Computed values

We ran r2SCAN on an H atom (of a hydroxyl; nearest O at 0.978 and 2.55 Å; its O has In at 2.16 Å (which has 6 O), In at 2.19 Å (5 O), In at 2.63 Å (6 O); H at 1.60 Å) at two interstitial H from a split H2 (charge 0; as one H on metal and a hydroxyl; the metals nearest to either H are In at 1.9 Å, In at 2.1 Å, In at 2.6 Å, In at 2.6 Å and In at 3.1 Å) in amorphous In2O3 (remark: such values missed their lab check, which had only other elements; a learned potential made the glass; includes a lasting rearrangement of the glass) and found that its quadrupole coupling C_Q of ²H is 0.260 MHz and its field-gradient asymmetry η is 0.05.

When an H atom (neighbours In at 1.87 Å (which has 5 O), In at 1.94 Å (5 O); nearest O at 2.45 and 2.67 Å) at an O vacancy holding two H (charge +2; as one H on metal and a hydroxyl; the missing O was bonded to 4 In; nearest metals In at 1.9 Å, In at 2.0 Å, In at 2.4 Å, In at 2.6 Å and In at 3.3 Å) in amorphous In-Zn-O with In:Zn = 2:1 is calculated with r2SCAN (remark: such values missed their lab check, which had only other elements; a learned potential made the glass; includes a lasting rearrangement of the glass), the quadrupole coupling C_Q of ²H is 0.061 MHz and the field-gradient asymmetry η is 0.15.

We ran r2SCAN on an H atom (neighbours In at 1.81 Å (which has 4 O), In at 2.04 Å (5 O); nearest O at 2.36 and 2.86 Å; H at 2.17 Å) at an O vacancy holding two H (charge 0; as two H on metals; the missing O was bonded to 2 In and 2 Ga; nearest metals In at 1.9 Å, Ga at 2.1 Å, In at 2.1 Å, Ga at 2.9 Å and Ga at 3.4 Å) in amorphous In-Ga-O with In:Ga = 2:1 (remark: such values missed their lab check, which had only other elements; a learned potential made the glass; includes a lasting rearrangement of the glass) and found that its quadrupole coupling C_Q of ²H is 0.063 MHz and its field-gradient asymmetry η is 0.11.

We ran r2SCAN on an H atom (of a hydroxyl; nearest O at 0.976 and 1.94 Å; its O has Zn at 2.06 Å (which has 4 O), Zn at 2.14 Å (5 O), Zn at 2.15 Å (4 O)) at interstitial H (charge -1; as a hydroxyl; nearest metals Zn at 2.4 Å, Zn at 2.5 Å, Zn at 2.7 Å, Zn at 2.8 Å and In at 2.8 Å) in amorphous In-Zn-O with In:Zn = 1:5 (remark: such values missed their lab check, which had only other elements; a learned potential made the glass; it may ionize in a larger cell; metals trap two of the electrons, and in HSE06 such forms are almost never as stable as charge +1; includes a lasting rearrangement of the glass) and found that its quadrupole coupling C_Q of ²H is 0.259 MHz and its field-gradient asymmetry η is 0.03.

When an H atom (neighbours Zn at 1.86 Å (which has 3 O), In at 1.91 Å (4 O), Zn at 1.98 Å (3 O); nearest O at 2.81 and 2.83 Å) at an O vacancy holding one H (charge +1; as H on metal; the missing O was bonded to 1 In and 3 Zn; nearest metals In at 1.8 Å, Zn at 2.1 Å, Zn at 2.3 Å, Zn at 3.1 Å and Zn at 3.3 Å) in amorphous In-Zn-O with In:Zn = 1:1 is calculated with LAK on r2SCAN geometries (remark: such values missed their lab check, which had only other elements; a learned potential made the glass; includes a lasting rearrangement of the glass; the sign means little, as η is near 1), the quadrupole coupling C_Q of ²H is -0.031 MHz and the field-gradient asymmetry η is 0.91.

When an H atom (of a hydroxyl; nearest O at 0.973 and 1.98 Å; its O has Zn at 1.93 Å (which has 4 O), Ga at 1.94 Å (6 O)) at interstitial H (charge -1; as a hydroxyl; nearest metals Zn at 2.3 Å, Ga at 2.4 Å, Zn at 2.9 Å, Ga at 2.9 Å and Ga at 3.1 Å) in amorphous Ga-Zn oxide (Ga:Zn = 2:1) is calculated with LAK on r2SCAN geometries (remark: such values missed their lab check, which had only other elements; a learned potential made the glass; metals trap two of the electrons; includes a lasting rearrangement of the glass), the quadrupole coupling C_Q of ²H is 0.269 MHz and the field-gradient asymmetry η is 0.09.

We ran HSE06 on r2SCAN geometries on an H atom (of a hydroxyl; nearest O at 0.970 and 2.23 Å; its O has Ga at 1.87 Å (which has 5 O), Ga at 2.03 Å (4 O)) at interstitial H (charge -1; as a hydroxyl; nearest metals Ga at 2.4 Å, Ga at 2.6 Å, Ga at 2.7 Å, Zn at 3.0 Å and Ga at 3.2 Å) in amorphous Ga-Zn-O with Ga:Zn = 5:1 (remark: such values missed their lab check, which had only other elements; a learned potential made the glass; metals trap two of the electrons) and found that its quadrupole coupling C_Q of ²H is 0.283 MHz and its field-gradient asymmetry η is 0.07.

When an H atom (neighbours Zn at 1.72 Å (which has 3 O), In at 2.02 Å (5 O); nearest O at 2.49 and 2.64 Å) at an O vacancy with one H 4.3 Å away (charge -1; as H on metal; the missing O was bonded to 2 In and 2 Zn; the metals nearest to the vacant site are In at 1.7 Å, Zn at 1.9 Å, Zn at 2.0 Å, Zn at 2.6 Å and Zn at 3.3 Å) in amorphous oxide with a metal composition of In:Ga:Zn = 1:1:2 is calculated with LAK on r2SCAN geometries (remark: such values missed their lab check, which had only other elements; a learned potential made the glass; it may ionize in a larger cell; metals trap two of the electrons, and in HSE06 such forms are almost never as stable as charge +1; includes a lasting rearrangement of the glass), the quadrupole coupling C_Q of ²H is 0.058 MHz and the field-gradient asymmetry η is 0.15.

When an H atom (neighbours Zn at 1.73 Å (which has 3 O), Ga at 1.77 Å (4 O); nearest O at 2.51 and 2.59 Å) at an O vacancy holding two H (charge 0; as two H on metals; the missing O was bonded to 1 In, 1 Ga and 1 Zn; nearest metals Zn at 2.1 Å, Ga at 2.2 Å, In at 2.6 Å, Ga at 2.8 Å and Zn at 3.1 Å) in amorphous oxide with a metal composition of In:Ga:Zn = 1:4:1 is calculated with r2SCAN (remark: such values missed their lab check, which had only other elements; a learned potential made the glass), the quadrupole coupling C_Q of ²H is 0.068 MHz and the field-gradient asymmetry η is 0.07.

When an H atom (neighbours Ga at 1.58 Å (which has 3 O), In at 2.17 Å (5 O); nearest O at 2.44 and 2.59 Å) at an O vacancy with one H 3.0 Å away (charge -1; as H on metal; the missing O was bonded to 3 Ga; the metals nearest to the vacant site are Ga at 1.4 Å, Ga at 1.7 Å, Ga at 2.2 Å, Ga at 3.5 Å and Ga at 3.5 Å) in amorphous In-Ga-O with In:Ga = 1:5 is calculated with r2SCAN (remark: such values missed their lab check, which had only other elements; a learned potential made the glass; metals trap two of the electrons, and in HSE06 such forms are almost never as stable as charge +1; includes a lasting rearrangement of the glass), the quadrupole coupling C_Q of ²H is 0.080 MHz and the field-gradient asymmetry η is 0.13.

We ran LAK on r2SCAN geometries on an H atom (neighbours In at 1.85 Å (which has 5 O), In at 1.89 Å (5 O); nearest O at 2.43 and 2.45 Å) at interstitial H (charge -1; as H on metal; nearest metals In at 1.9 Å, In at 1.9 Å, Zn at 2.3 Å, In at 2.7 Å and Ga at 3.3 Å) in amorphous In-Ga-Zn oxide (In:Ga:Zn = 3:2:1) (remark: such values missed their lab check, which had only other elements; a learned potential made the glass; usually not the lowest form at this charge) and found that its quadrupole coupling C_Q of ²H is 0.050 MHz and its field-gradient asymmetry η is 0.67.

We ran HSE06 on r2SCAN geometries on an H atom (neighbours In at 1.82 Å (which has 4 O), Zn at 1.83 Å (4 O); nearest O at 2.49 and 2.54 Å; H at 2.17 Å) at an O vacancy holding two H (charge 0; as two H on metals; the missing O was bonded to 3 In and 1 Zn; nearest metals In at 2.0 Å, Zn at 2.3 Å, In at 2.5 Å, In at 2.5 Å and Zn at 2.6 Å) in amorphous oxide with a metal composition of In:Ga:Zn = 2:1:3 (remark: such values missed their lab check, which had only other elements; a learned potential made the glass) and found that its quadrupole coupling C_Q of ²H is 0.043 MHz and its field-gradient asymmetry η is 0.60.

When an H atom (neighbours Ga at 1.53 Å (which has 3 O); nearest O at 2.43 and 2.58 Å) at an O vacancy holding two H (charge 0; as two H on metals; the missing O was bonded to 2 Ga; nearest metals Ga at 1.7 Å, Ga at 1.9 Å, Ga at 2.6 Å, In at 3.4 Å and In at 3.5 Å) in amorphous In-Ga-O with In:Ga = 1:2 is calculated with LAK on r2SCAN geometries (remark: such values missed their lab check, which had only other elements; a learned potential made the glass; includes a lasting rearrangement of the glass), the quadrupole coupling C_Q of ²H is 0.089 MHz and the field-gradient asymmetry η is 0.12.

When an H atom (of a hydroxyl; nearest O at 0.969 and 2.11 Å; its O has Zn at 2.04 Å (which has 4 O), In at 2.25 Å (6 O), In at 2.37 Å (6 O)) at interstitial H (charge +1; as a hydroxyl; nearest metals Zn at 2.3 Å, Zn at 2.3 Å, In at 2.5 Å, In at 2.6 Å and In at 2.7 Å) in amorphous In-Zn oxide (In:Zn = 5:1) is calculated with r2SCAN (remark: such values missed their lab check, which had only other elements; a learned potential made the glass), the quadrupole coupling C_Q of ²H is 0.289 MHz and the field-gradient asymmetry η is 0.05.

When an H atom (neighbours Ga at 1.65 Å (which has 3 O), In at 2.07 Å (5 O); nearest O at 2.63 and 2.67 Å) at an O vacancy holding one H (charge +1; as H on metal; the missing O was bonded to 1 In, 2 Ga and 1 Zn; nearest metals Ga at 1.8 Å, Zn at 2.2 Å, In at 2.4 Å, Ga at 3.1 Å and Zn at 3.5 Å) in amorphous oxide with a metal composition of In:Ga:Zn = 2:3:1 is calculated with r2SCAN (remark: such values missed their lab check, which had only other elements; a learned potential made the glass; includes a lasting rearrangement of the glass), the quadrupole coupling C_Q of ²H is 0.076 MHz and the field-gradient asymmetry η is 0.05.

When an H atom (neighbours Zn at 1.69 Å (which has 3 O), Zn at 1.74 Å (3 O); nearest O at 2.42 and 2.66 Å) at an O vacancy holding one H (charge -1; as H on metal; the missing O was bonded to 1 Ga and 3 Zn; nearest metals Ga at 1.6 Å, Zn at 1.7 Å, Zn at 2.1 Å, Zn at 2.2 Å and Zn at 3.0 Å) in amorphous Ga-Zn-O with Ga:Zn = 1:5 is calculated with r2SCAN (remark: such values missed their lab check, which had only other elements; a learned potential made the glass; it may ionize in a larger cell; metals trap two of the electrons, and in HSE06 such forms are almost never as stable as charge +1), the quadrupole coupling C_Q of ²H is 0.050 MHz and the field-gradient asymmetry η is 0.22.

We ran HSE06 on r2SCAN geometries on an H atom (neighbours In at 1.76 Å (which has 5 O), Ga at 2.06 Å (4 O); nearest O at 2.41 and 2.58 Å) at an O vacancy with two H 2.2 and 4.7 Å away (charge +2; as one H on metal and a hydroxyl; the missing O was bonded to 2 In, 1 Ga and 1 Zn; the metals nearest to the vacant site are Zn at 2.0 Å, Ga at 2.1 Å, In at 2.5 Å, In at 2.9 Å and Ga at 3.2 Å) in amorphous oxide with a metal composition of In:Ga:Zn = 1:2:1 (remark: such values missed their lab check, which had only other elements; a learned potential made the glass) and found that its quadrupole coupling C_Q of ²H is 0.048 MHz and its field-gradient asymmetry η is 0.41.

We ran r2SCAN on an H atom (of a hydroxyl; nearest O at 0.975 and 1.92 Å; its O has In at 2.10 Å (which has 6 O), In at 2.26 Å (6 O), In at 2.32 Å (5 O); H at 2.17 Å) at two interstitial H from a split H2 (charge 0; as one H on metal and a hydroxyl; the metals nearest to either H are In at 1.9 Å, In at 2.0 Å, In at 2.5 Å, In at 2.6 Å and In at 2.7 Å) in amorphous oxide with a metal composition of In:Ga:Zn = 10:1:1 (remark: such values missed their lab check, which had only other elements; a learned potential made the glass) and found that its quadrupole coupling C_Q of ²H is 0.262 MHz and its field-gradient asymmetry η is 0.04.

We ran r2SCAN on an H atom (of a hydroxyl; nearest O at 1.031 and 1.47 Å; its O has Ga at 1.98 Å (which has 4 O), In at 2.24 Å (5 O), In at 2.31 Å (6 O)) at interstitial H (charge +1; as a hydroxyl; nearest metals In at 2.6 Å, In at 2.7 Å, Ga at 2.7 Å, In at 2.8 Å and In at 3.0 Å) in amorphous oxide with a metal composition of In:Ga:Zn = 2:1:2 (remark: such values missed their lab check, which had only other elements; a learned potential made the glass) and found that its quadrupole coupling C_Q of ²H is 0.131 MHz and its field-gradient asymmetry η is 0.12.

When an H atom (neighbours Ga at 1.71 Å (which has 3 O), Ga at 1.74 Å (3 O); nearest O at 2.56 and 2.68 Å) at an O vacancy holding one H (charge +1; as H on metal; the missing O was bonded to 3 Ga; nearest metals Ga at 1.8 Å, Ga at 1.9 Å, Ga at 2.5 Å, Zn at 3.4 Å and Zn at 3.6 Å) in amorphous Ga-Zn-O with Ga:Zn = 1:2 is calculated with r2SCAN (remark: such values missed their lab check, which had only other elements; a learned potential made the glass; includes a lasting rearrangement of the glass), the quadrupole coupling C_Q of ²H is 0.069 MHz and the field-gradient asymmetry η is 0.25.